Simulation summary

## cubic ZnAu₂Hf (Fm-3m, #225), (110) surface, t_film = 6.9 Å
HSE06 results
electronic density of states near the Fermi level (within about 0.2 eV): 0.429 states/eV per atom

## triclinic ordered Zr₀.₅Ti₀.₅Se₃ (P-1, #2)
HSE06+D3 results
alloy formation enthalpy from the P21/m parent compounds ZrSe₃ and TiSe₃: 9.842 meV atom⁻¹

## TlOCl, I_Cl center in a sheet, substituted fraction x = 1/8
HSEsol results
remark: doubtful
CBM depth below vacuum: 5.86 eV

## tetragonal ZnCuBa₂O₄ (P4/mmm, #123), Sb_Cu center, substituted fraction x = 1/4
BEEF-vdW results
electronic density of states near the Fermi level (within about 0.4 eV): 0.261 states/eV per atom

## rhombohedral CrTi₃CN₃ (R3m, #160), Sn_Ti center (site 1 of 3), doped with 16.7% tin
PBEsol results
electronic density of states near the Fermi level (within about 0.4 eV): 0.341 states/eV per atom
electron spin polarization in an energy window around EF: 5.02 %
M_tot per cell: 4.373 μB
maximum local spin moment: 2.127 μB

## SrMg4Pd2 (P42/mnm), neutral Mg-on-Pd antisite, 28-atom cell
HSE06 results
electronic density of states near the Fermi level (within about 0.4 eV): 0.358 states/eV per atom

## cubic IrTaSi (F-43m, #216), Ru_Ir center, substituted fraction x = 1/16
LDA results
calculated largest spacing between adjacent energy levels near the Fermi level: 0.603 eV
calculated ε(lowest unoccupied) − ε(highest occupied): 0.000 eV

## trigonal InCr₂Cl₆ (P-31m, #162), (11-20) surface, t_film = 12.4 Å
r²SCAN results
calculated energy band gap: 0.23 eV

## tetragonal AlPd₁₂Sc₃ (P4/mmm, #123), Cu_Pd center (site 2 of 5), substituted fraction x = 1/24
PBEsol results
electronic density of states near the Fermi level (within about 0.4 eV): 0.638 states/eV per atom

## trigonal W₂InRbO₈ (P-3m1, #164), P_O center (1-fold site), doped with 4.17% phosphorus
r²SCAN results
calculated largest spacing between adjacent energy levels near the Fermi level: 2.597 eV
calculated ε(lowest unoccupied) − ε(highest occupied): 0.000 eV

## orthorhombic ordered Cd₁.₅Zn₀.₅SnO₄ (Imm2, #44), Al_Sn center, substituted fraction x = 1/4
HSE12s results
calculated largest spacing between adjacent energy levels near the Fermi level: 1.639 eV
calculated ε(lowest unoccupied) − ε(highest occupied): 0.165 eV
maximum local spin moment: 0.507 μB

## tetragonal PdRhLaP₂ (P4/nmm, #129), (100) surface, t_film = 8.4 Å
LDA results
calculated energy band gap: 0.00 eV

## tetragonal Sn₃AuBa (I4mm, #107), (100) surface, t_film = 10.0 Å
optB86b-vdW results
remark: doubtful
electronic density of states near the Fermi level (within about 0.2 eV): 0.309 states/eV per atom

## tetragonal V₂InYO₈ (I-4m2, #119), (100) surface, t_film = 7.0 Å
PET-MAD-S 1.6 (machine-learned potential) results
E_surf: 0.59 J/m2

## NbV3Mo2Si4 (Amm2)
PET-MAD-S 1.6 (machine-learned potential) results
polycrystalline shear wave velocity: 3.901 km s⁻¹
Debye characteristic temperature from elastic data: 535.7 K

## cubic NiCoAs (F-43m, #216), Cu_Co center, substituted fraction x = 1/8
HSE06 results
electronic density of states near the Fermi level (within about 0.4 eV): 0.421 states/eV per atom
electron spin polarization in an energy window around EF: -3.17 %
M_tot per cell: 9.943 μB
maximum local spin moment: 1.806 μB

## tetragonal Ru₂YbSi₂ (I4/mmm, #139), (100) surface, t_film = 4.1 Å
PBEsol results
remark: doubtful
electronic density of states near the Fermi level (within about 0.2 eV): 1.328 states/eV per atom

## tetragonal Rh₃Si (I4/mcm, #140), (101) surface, t_film = 10.8 Å
PBEsol results
electronic density of states near the Fermi level (within about 0.2 eV): 0.948 states/eV per atom

## cubic MgTe (F-43m, #216), Si_Te center, substituted fraction x = 1/16
optPBE-vdW results
remark: doubtful: it includes the strain energy of another functional's geometry
substitutional energy: 4.33 eV

## tetragonal In₃Hf₅ (P4/mmm, #123), (110) surface, t_film = 6.5 Å
HSE06 results
E_vac − EF: 3.96 eV

## cubic CoAsTe (P2₁3, #198), (001) surface, t_film = 5.9 Å
HSE06 results
ionization energy: 5.36 eV

## Ta4Nb4Cr12CoNi3 (C2/m)
SevenNet-l3i5 (machine-learned potential) results
bulk elastic modulus: 210 GPa

## monoclinic WTaS₃Se (Cm, #8), 2D form, 3-layer slab
vdW-DF-cx results
calculated energy band gap: 0.00 eV

## rhombohedral V₃BaO₈ (R-3, #148), N_O center (3-fold site), substituted fraction x = 1/24
AM05 results
electronic density of states near the Fermi level (within about 0.4 eV): 0.288 states/eV per atom
electron spin polarization in an energy window around EF: 69.69 %
M_tot per cell: 1.994 μB
maximum local spin moment: 0.780 μB

## tetragonal Ni₈Ca (I4/mmm, #139), neutral Hᵢ center, 27-atom cell, chemical potentials of the pure elements
PET-OMat-S (machine-learned potential) results
defect formation energy: -0.24 eV

## TiO₂-II (Pbcn, #60), Cu_Ti center, doped with 6.25% copper
LDA results
M_tot per cell: 1 μB
maximum local spin moment: 0.427 μB

## tetragonal Y₄MgTe₅ (I4/m, #87), (100) surface, t_film = 9.6 Å
HISS results
E_vac − EF: 3.02 eV

## Ba2CaMoO6 (C2/m), neutral Ba vacancy, 30-atom cell
r2SCAN50 results
M_tot per cell: 2 μB

## monoclinic NbTe₄ (C2/c, #15), Ba_Nb center, substituted fraction x = 1/6
PBEsol results
average nearest-neighbor distance at the 8-coordinate dopant site: 3.553 Å
atomic volume change ΔΩ/Ω0: 6.404 %

## tetragonal IrMnCaGe₂ (I-4m2, #119)
PBEsol results
unit-cell parameter a: 4.011 Å
lattice parameter c: 10.70 Å

## orthorhombic La₄SbSe₂S (Fmmm, #69)
r²SCAN results
density: 6.112 g/cc
average nearest-neighbor distance ⟨dNN⟩: 3.048 Å
unit-cell parameter a: 8.745 Å
lattice parameter b: 12.37 Å
lattice parameter c: 17.43 Å
mean bond length at the Se site for 6-fold coordination: 3.090 Å

## fcc Al, neutral Nᵢ center, 27-atom cell, chemical potentials of the pure elements
PBEsol results
remark: doubtful
defect formation energy: -1.10 eV